Calculations on Sc5PdZn4 (P4/mmm) with PBEsol yield a lowest ω_opt(Γ) (< 0 if imaginary) of 64.67 cm^-1.